DFT results

At the r²SCAN+rVV10//rev-vdW-DF2 level, BCl3 adsorbed on W(110) (remark: the same calculation in rev-vdW-DF2 missed its lab check on binding energies) shows a harmonic free energy of adsorption at 10 Pa (200 °C) of -1.13 eV, a harmonic free energy of adsorption at 10 Pa (300 °C) of -0.87 eV and a harmonic free energy of adsorption at 10 Pa (400 °C) of -0.62 eV. According to r²SCAN-D4//ωB97X-D3(BJ), the gas-phase dissociative ionization e⁻ + SiCpF → SiCp⁺ + F + 2 e⁻ (remark: not checked against measurements) has a thermochemical threshold energy at 0 K of 11.29 eV.